DD-RSH-CAM run on monoclinic HfO2, scandium dopant on a hafnium site finished: nearest-neighbour Sc–O distance, charge state -1 = 2.05 Å, distance of the Sc atom from the lattice site, charge -1 = 0.03 Å
DD-RSH-CAM run on beta-Ga2O3, scandium dopant on a gallium site, 4i site, CN = 6 (O), mean d = 2.00 Å (remark: this charge state isn't settled) finished: nearest-neighbour Sc–O distance, charge state +2 = 1.99 Å, distance of the Sc atom from the lattice site, charge +2 = 0.28 Å, nearest-neighbour Sc–O distance, charge state +1 = 2.02 Å, distance of the Sc atom from the lattice site, charge +1 = 0.05 Å, nearest-neighbour Sc–O distance, charge state 0 = 2.02 Å, distance of the Sc atom from the lattice site, charge 0 = 0.04 Å
r2SCAN meta-GGA run on alpha-Al2O3 [R-3c], Sc on Al's site (remark: this charge state isn't settled) finished: nearest-neighbour Sc–O distance, charge state +1 = 1.97 Å, distance of the Sc atom from the lattice site, charge +1 = 0.13 Å
DD-RSH-CAM run on hexagonal La2O3 [P-3m1, no. 164], scandium dopant on a lanthanum site finished: nearest-neighbour Sc–O distance, charge state -2 = 1.97 Å, distance of the Sc atom from the lattice site, charge -2 = 0.51 Å
DD-RSH-CAM run on α-TeO2 [P4_12_12, no. 92], scandium dopant on a tellurium site (remark: this charge state isn't settled) finished: nearest-neighbour Sc–O distance, charge state +3 = 2.07 Å, distance of the Sc atom from the lattice site, charge +3 = 1.29 Å, nearest-neighbour Sc–O distance, charge state +2 = 2.05 Å, distance of the Sc atom from the lattice site, charge +2 = 0.77 Å, nearest-neighbour Sc–O distance, charge state -1 = 1.92 Å, distance of the Sc atom from the lattice site, charge -1 = 0.10 Å
DD-RSH-CAM run on bixbyite In2O3, scandium dopant on an indium site, Wyckoff 24d, CN = 6 (O), d_avg = 2.19 Å (remark: this charge state isn't settled) finished: nearest-neighbour Sc–O distance, charge state +2 = 2.07 Å, distance of the Sc atom from the lattice site, charge +2 = 0.22 Å